{"compound": "gas-phase dissociative ionization e⁻ + Zr(OMe)4(PH3) → Zr(OMe)4 + PH3⁺ + 2 e⁻", "method": "ωB97M-V//ωB97X-D3(BJ)", "remark": "not checked against measurements", "thermodynamic threshold (T = 0 K) [eV]": 9.92}
{"compound": "zinc-blende phase of Al₀.₆₇Sc₀.₃₃N in which titanium substitutes for 8.33% of the cations and carbon for 8.33% of the anions", "system": "stress-free, Al₂₈Sc₁₆Ti₄C₄N₄₄ SQS supercell, one configuration", "method": "r²SCAN", "remark": "not checked against measurements", "total energy difference with respect to the wurtzite phase [meV per formula unit]": 126.8}
{"compound": "gaseous Mo(CO)3(CNMe)", "system": "name: tricarbonyl(methyl isocyanide)molybdenum", "method": "G0W0@ωB97X-D3(BJ)//ωB97X-D3(BJ)", "remark": "not checked against measurements", "vertical ionization energy from occupied level 13 (counted from the HOMO, degenerate levels as one) [eV]": 19.0, "vertical ionization energy from occupied level 14 (counted from the HOMO, degenerate levels as one) [eV]": 25.4, "vertical ionization energy from occupied level 15 (counted from the HOMO, degenerate levels as one) [eV]": 30.2, "vertical ionization energy from occupied level 16 (counted from the HOMO, degenerate levels as one) [eV]": 33.0}
{"compound": "HfO2", "space_group": "Pca21", "system": "Sc on Hf's site next to Ta on Hf's site, charge +1, spin 1/2, about C1 symmetry, nucleus: Ta with 7 O at 1.89 to 2.21 Å, part of the defect, 3.48 Å from the atom with the most spin", "method": "DD-PBE0 on HSE06 geometries", "remark": "the electron may be partly the host's own", "∫(ρ↑ − ρ↓) dV over the atom's Voronoi cell [electrons]": -0.001}